DFT results

ZrSi2 (space group Cmcm), Pt migration by the vacancy mechanism, on Si's site, paired with a vacancy of Si, axes c < a < b, rich limits set by the pure elements or spontaneous vacancies, ignoring other compounds | optB86b-vdW on r2SCAN geometries (remark: the same calculation in r2SCAN missed its lab check; diffusion in real samples may be far faster) | activation energy for diffusion including vacancy formation in the zirconium-rich limit 1.98 eV | activation energy for diffusion including vacancy formation in the silicon-rich limit 2.98 eV
4H-SiC (space group P63mc), P on Si's site next to a vacancy of C, on the hexagonal site of Si and the quasi-cubic site of C, net spin 1 μB at charge 0 and 0 μB at charge -1 | DD-r2SCAN + one-dimensional multiphonon theory with HSE06 coupling (remark: such values missed their lab check badly, and real capture can be far faster) | direct nonradiative multiphonon electron capture cross section at T = 300 K, initial charge state 0 1.3e-15 cm²
hydroxylated α-Al2O3(0001) slab bearing 15.3 bridging OH per square nanometer of surface, band of the bend of CH bonded to two C (mixed with the skeletal bend at C bonded to two C and Si; the 8th highest in wavenumber of 9 such; one mode per cell) at the reacting site after the step O-H* + SiPh(OMe)3 → O-SiPh(OMe)2* + MeOH, 1.4 nm² supercell | GGA-PBEsol (remark: such values missed their lab check in r2SCAN+rVV10; the product may have lower forms) | harmonic normal-mode frequency 736 cm-1
SiH3CH3(ads) → SiH2CH3(ads) + H(ads) on C54-TiSi2(131) (Si/Ti termination, a < b < c) | harmonic transition-state theory on rev-vdW-DF2 (remark: this method missed its lab check on barriers) | log10 of the forward rate constant in s⁻¹ at 200 °C 12.5 | log10 of the forward rate constant in s⁻¹ at 300 °C 12.5 | log10 of the forward rate constant in s⁻¹ at 400 °C 12.5 | log10(k_rev/s⁻¹) at 300 °C, per site at unit coverages 7.3 | log10 of the probability of reaction per surface impingement from the gas at 300 °C 0.0
N2O* on PF3-precovered Ir(111), 2.9 PF3 nm⁻², 1.03 nm² surface supercell | optB88-vdW//rev-vdW-DF2 (remark: the same calculation in rev-vdW-DF2 missed its lab check on clean surfaces) | adsorption energy (negative values indicate binding) -0.71 eV | change in adsorption energy relative to the clean surface (positive = weaker binding) -0.12 eV
the aqueous reaction HBr + Al(OH)2(NH2)(H2O) → NH3 + AlBr(OH)2(H2O), undissociated molecules at 1 mol/L in pure water, no explicit solvent | r2SCAN-D4/SMD//B3LYP-D4 (remark: checked against only a few measurements) | free energy of reaction ΔGr (T = 25 °C) -9.6 kJ mol⁻¹
gallium(III) phosphide, Si–Te complex (Si_{Ga}–Te_{P}), charge +1, spin 1/2, about C3v symmetry, nucleus: Ga with 4 P at 2.35 to 2.39 Å, 3.93 Å from the atom with the most spin, mean of 6 alike | HSE (remark: this charge is never the stable one; the isotropic part lacks core polarization) | smallest-magnitude principal value of the ⁶⁹Ga hyperfine tensor 47.4 MHz | ⁶⁹Ga A-tensor eigenvalue of intermediate magnitude 47.5 MHz | largest-magnitude principal value of the ⁶⁹Ga hyperfine tensor 59.6 MHz
non-crystalline Si2N2O with functional groups at areal densities of 1.7 nm⁻² (NH2), 3.4 nm⁻² (OH) and 3.4 nm⁻² (NH), etch step (*N)(*O)2Si(OH) + H2O(g) + H2O(g) → (*N)(*O)Si(OH)2 + *OH + H2O(g) (H2O breaking the Si-O back bond, with a second H2O as the proton's relay), four-coordinate Si site, Si-O = 1.62/1.63/1.63 Å and Si-N = 1.71 Å in the initial state, 1.63 Å bond dissociates, 1.18 nm² periodic cell | r2SCAN+rVV10 (remark: its edge-sharing tetrahedra may be unusually reactive; one patch of a glass that a learned potential made; one site of one small amorphous model; the surface is metastable, as it has a lower form) | interatomic distance between the newly bonded Si and O atoms in the product 1.65 Å | interatomic distance between the newly bonded O and H atoms in the product 0.97 Å
antipolar orthorhombic (Pbca) ZrO2 with uncompensated vacancies on 1.56% of the O sites, clamped to the polar phase's (111) plane at -2% biaxial strain, in its own lowest orientation, Zr32O63 cell | r2SCAN+rVV10 | volume per cation 32.87 Å³ | average in-plane normal stress, (σ1 + σ2)/2, tension positive -7.6 GPa
dehydrated amorphous SiO2 with strained, exposed Si sites and 1.4 free OH/nm², Hf atom (bonded to 10 C and 2 Cl, and to O of the surface) of intact adsorbed HfCp2Cl2, at a coverage of 0.69/nm² | r2SCAN ΔSCF on r2SCAN+rVV10 geometries (remark: its lab check passed, but had no case like this; one small patch, and a learned potential made the glass; the surface is metastable, as it has a lower form; its calibration, in a metal, may not carry over; less sure for a transition metal in a compound) | binding energy Eb of the hafnium 4f7/2 level with respect to the vacuum level of the surface without adsorbates (calibrated to one measured line) 23.08 eV
H2 adsorbed on Al-terminated D023-ZrAl3(110) | RPBE//rev-vdW-DF2 (remark: the same calculation in rev-vdW-DF2 missed its lab check) | adsorption energy (negative values indicate binding) 0.01 eV
reactant complex of the gas-phase protolysis MoH(CH3O)Cp2 + CH3OH → Mo(CH3O)2Cp2 + H2, spin-zero state | r2SCAN-D4//ωB97X-D3(BJ) (remark: not checked against measurements) | ΔH(298 K) relative to separated reactants -45.5 kJ mol⁻¹
gold (space group Fm-3m), La_Au at the (111) CTB | r2SCAN (VASP) (remark: this method missed its lab check) | Δγ per 1% of sites (dilute random solution estimate) -1.1 mJ/m²
the aqueous cleavage of the Sc-N bond of ScCl2(H2O)-NHSc(OH)2(H2O) (a cluster model of ScN) by acid hydrolysis with H3O⁺, 3 further explicit waters, etchant at 1 mol/L, hydrolysis | ωB97M-V/SMD//B3LYP-D4 (remark: this method missed its lab check; the metal has fewer neighbors than in many solids, so may react far more easily than its film; the metal may hold too few waters; ωB97M-V's barriers on metals are below measured ones; forms with a further bridge, which can be much lower, were left out) | gas-phase ΔEel part of the activation Gibbs energy at 25 °C 89.6 kJ mol⁻¹ | continuum solvation term of the activation Gibbs energy ΔG‡ at 25 °C -24.9 kJ mol⁻¹ | ZPE contribution to ΔG‡ at 25 °C -1.6 kJ mol⁻¹ | thermal enthalpy term ΔH‡_therm of the Gibbs energy of activation at 25 °C -4.2 kJ mol⁻¹ | −TΔS‡ at 25 °C 8.4 kJ mol⁻¹
amorphous InGaZnO4 with 6.9 OH per nm², band of the Zn-O stretch of O bonded to Ga and Zn (mixed with the Ga-O stretch of O bonded to Ga and Zn; one mode per cell) at the reacting site after the step O-H* + O-ZnEt* → (O)2Zn* + C2H6 (earlier: ZnEt2 binds at O-H and loses Et as C2H6), 1.2 nm² cell | r2SCAN+rVV10 (remark: one small patch, and a learned potential made the glass; the product may have lower forms) | average length of the stretching bonds 1.806 Å | Cartesian harmonic force constant k coupling the two atoms along their bond 17.6 eV/Å² | participation of the named motion in the band 41 %
the reaction acac* → CH3C(CH)O* + CH3CO* on Al/Cu-terminated η2-CuAl(001) (axes b < c < a), acac: acetylacetonate | r2SCAN+rVV10//rev-vdW-DF2 (remark: the same calculation in rev-vdW-DF2 missed its lab check) | forward activation barrier from the adsorbed reactant 0.67 eV